Computed values

| compound | space group | case | method | remark | result |
|---|---|---|---|---|---|
| WC | P-6m2, #187 | Mg_W, rich conditions defined by equilibrium with the elemental solids or by vacancy formation energies falling to zero, other intermetallic or compound phases disregarded | r2SCAN meta-GGA | not checked against measurements; may not be converged with the cell's size | dissolution energy of Mg from bulk Mg (W-rich) 4.07 eV; dissolution energy of Mg from bulk Mg (C-rich) 3.61 eV |
| SiClF(ads) → SiF(ads) + Cl(ads) on Si-terminated Mo3Si(110) | - | - | rev-vdW-DF2 | this method missed its lab check | forward activation barrier from the adsorbed reactant 0.44 eV |
| pristine C54 TiSi2(001) | - | Ta atom (in Cl4Ta; bonded to 4 Cl, and to 2 Si and 2 Ti of the surface) of reacted TaCl5 (split into Cl4Ta (on Si and Ti) and Cl (on Ti)), surface coverage 0.64 nm⁻² | PBEsol ΔSCF on r²SCAN+rVV10 geometries | not checked against measurements; the thin slab distorts; the surface is metastable, as it has a lower form; other products may be lower; less sure for a transition metal in a compound | Ta 4f7/2 binding energy shift relative to Ta bonded to 5 Cl in gas-phase TaCl5, with the work function of the adsorbate-free surface added -6.05 eV |
| acid dissociation [SbF(OH)2(H2O)] ⇌ [SbF(OH)3]⁻ + H⁺ in water | - | - | PBE0-D3(BJ)/SMD//B3LYP-D4 with 12 explicit outer waters | the same calculation in ωB97M-V/SMD missed its lab check; the method's mean absolute error on like measurements is 2.2 log units | acid ionization constant (pK_a) at 25 °C 5.8 |